DFT results

crystal	space group	system	theory	result
4H-SiC	P63mc	Re on Si's site, 4H polytype, charge +2, spin 1/2, on the quasi-cubic site of Si, about C1 symmetry	HSE06	net spin on all the C atoms 0.12 electrons; net spin on all the Re atoms 0.70 electrons; net spin on all the Si atoms 0.17 electrons
monoclinic HfO2	P21/c	C on O's site next to Nb on Hf's site, charge +2, spin 1/2, on the O site with 3 Hf at a mean 2.08 Å, about C1 symmetry	DD-PBE0 on HSE06 geometries	net spin on all the C atoms 0.64 electrons; net spin on all the Hf atoms 0.03 electrons; net spin on all the Nb atoms 0.08 electrons; net spin on all the O atoms 0.25 electrons
β-gallium oxide	-	Fe_{Ga}-C_{O} complex, charge +3, spin 2, on the Ga site with 6 O at a mean 2.00 Å and the O site with 3 Ga at a mean 1.87 Å, about Cs symmetry	PBEsol on HSE06 geometries	net spin on all the C atoms 0.00 electrons; net spin on all the Fe atoms 3.44 electrons; net spin on all the Ga atoms 0.09 electrons; net spin on all the O atoms 0.47 electrons
cubic diamond (carbon)	-	Co_{C}, -1 charge state, spin-1, near-C_3v symmetry	r²SCAN on HSE06 geometries	net spin on all the C atoms 0.85 electrons; net spin on all the Co atoms 1.15 electrons